Within DFT-r2SCAN, ScHfAu (P4mm) is found to have a ρλ along the worst axis of 79.0 ×10⁻¹⁶ Ω m².
tetragonal ordered Zr$_{0.5}$Ti$_{1.5}$Fe (P4/mmm) was studied in DFT-r2SCAN, where its ρλ along the worst axis equals 23.8 ×10⁻¹⁶ Ω m² and its degree of transport spin polarisation equals 31 %.
Within DFT-r2SCAN, Pt4Cu3Ge (I4/mmm) is found to have a ρλ along the worst axis of 11.9 ×10⁻¹⁶ Ω m².
Within DFT-r2SCAN, orthorhombic TiCu$_4$Zn (Pmmm) is found to have a ρλ along the worst axis of 12.7 ×10⁻¹⁶ Ω m².
Within DFT-r2SCAN, Ti6PdGe2 (P-62m) is found to have a ρλ along the worst axis of 54.0 ×10⁻¹⁶ Ω m².
orthorhombic ZrAuZnGa (Pmmm) was studied in DFT-r2SCAN, where its ρλ along the worst axis equals 13.5 ×10⁻¹⁶ Ω m².
monoclinic Au$_4$AlSn$_5$ (C2/m) was studied in DFT-r2SCAN, where its ρλ along the worst axis equals 29.9 ×10⁻¹⁶ Ω m².
Within DFT-r2SCAN, tetragonal Sr$_2$MgPt$_4$Sb$_3$ (P$\bar{4}$m2) is found to have a ρλ along the worst axis of 25.5 ×10⁻¹⁶ Ω m².
rhombohedral Fe$_6$Pd$_{12}$Au (R$\bar{3}$) was studied in DFT-r2SCAN, where its ρλ along the worst axis equals 14.3 ×10⁻¹⁶ Ω m² and its degree of transport spin polarisation equals 82 %.
rhombohedral Mg$_6$Zn$_7$ (R$\bar{3}$m) was studied in DFT-r2SCAN, where its ρλ along the worst axis equals 14.3 ×10⁻¹⁶ Ω m².
Within DFT-r2SCAN, hexagonal Lu$_5$Ga$_3$ (P6$_3$/mcm) is found to have a ρλ along the worst axis of 27.8 ×10⁻¹⁶ Ω m².
Within DFT-r2SCAN, monoclinic Zr$_8$Co$_2$C (C2/m) is found to have a ρλ along the worst axis of 35.1 ×10⁻¹⁶ Ω m².
Within DFT-r2SCAN, trigonal YScPd$_2$Ga$_2$ (P$\bar{3}$m1) is found to have a ρλ along the worst axis of 15.0 ×10⁻¹⁶ Ω m².
CaTa4N6 (Cmcm) was studied in DFT-r2SCAN, where its ρλ along the worst axis equals 223 ×10⁻¹⁶ Ω m².
Within DFT-r2SCAN, Ba3Mn2S7 (I4/mmm) is found to have a ρλ along the worst axis of 271 ×10⁻¹⁶ Ω m² and a degree of transport spin polarisation of 87 %.
Within DFT-r2SCAN, tetragonal BaY$_4$Al$_5$ (P4/mmm) is found to have a ρλ along the worst axis of 86.5 ×10⁻¹⁶ Ω m².